Computed values

P21/c TaON(100) on Pcca BiGaO3(100), fit 2 | r2SCAN+rVV10 | work of separation: 1.75 J/m² | shortest distance across: 1.97 Å | interface dipole: 2.00 eV
GdScO3(100) grown on tetragonal BaTiO3(110), lattice match 2 | r2SCAN+rVV10 with HSE06 band edges (remark: 4f levels left out) | valence offset (film less substrate): -0.199 eV | conduction offset (film less substrate): 2.80 eV
Hf-terminated SrHfO3(101)–Ni(001) interface | r2SCAN+rVV10 | spacing: 2.02 Å
HfN(100)/1L WSe2 | r2SCAN+rVV10 | unrelaxed work of separation: 1.13 J/m² | spacing: 2.95 Å | work function of the contact: 2.28 eV | change of vacuum level on adding the sheet: 1.76 eV
1L-HfSeS/1L-W0.5Mo0.5Te2 | r2SCAN+rVV10 with HSE06 band edges (remark: this method failed a lab check: barrier for holes) | hole barrier from the lower sheet into the upper: 1.14 eV
Zr3Te(110) on top of BeTe(110) | r2SCAN+rVV10 | shortest distance across: 2.58 Å | interface dipole: -0.306 eV
RuO2(100) on top of Na2Te(111), lattice match 2 | r2SCAN+rVV10 (remark: this method failed a lab check: work of separation) | work of separation: 0.690 J/m²
film of hexagonal NbN(10-10) on LiH(100) | r2SCAN+rVV10 with HSE06 band edges (remark: this method failed a lab check: a barrier's change between two metals on one substrate) | electron barrier: 2.97 eV | hole barrier: 0.997 eV
Fm-3m CaS(100) on P4/nmm LaOF(100), fit 3 | r2SCAN+rVV10 | work of separation: 1.07 J/m² | shortest distance across: 2.43 Å | interface dipole: 1.70 eV
Ca2SnN (Cmcm, No. 63) | DFT (r2SCAN) | energy of formation: -0.9 eV per atom
film of Ho(0001) on hexagonal GaN(10-10) | r2SCAN+rVV10 with HSE06 band edges (remark: this method failed a lab check: a barrier's change between two metals on one substrate; 4f levels left out) | electron barrier: 0.383 eV | hole barrier: 2.82 eV
In2ClF (Pmc21, No. 26) | r2SCAN+rVV10 | bulk modulus: 15 GPa
Ga0.8125Al0.1875N/AlN heterostructure grown on Al0.75Ga0.25N(10−10) | HSE06 + spin-orbit coupling | electron barrier from the first layer into the second: 1.02 eV | theoretical first layer's gap: 3.79 eV | theoretical second layer's gap: 5.57 eV
ScNi2(111) on top of rhombohedral Ga2O3(0001) | r2SCAN+rVV10 | shortest distance across: 2.13 Å | interface dipole: -0.956 eV
InAs/In0.1875Al0.8125As0.6875Sb0.3125 heterostructure grown on InP(001) | HSE06 + spin-orbit coupling | electron barrier from the first layer into the second: 1.12 eV | hole barrier from the first layer into the second: 0.179 eV | theoretical first layer's gap: 0.319 eV | theoretical second layer's gap: 1.62 eV
Bi(0001) on Mg2SiO4(100) (olivine structure) | r2SCAN+rVV10 (remark: this method failed a lab check: a work of adhesion's change between two substrates) | work of separation: 0.390 J/m² | work of adhesion (at most twice the metal's surface energy): 0.390 J/m² | contact angle: 75.3 degrees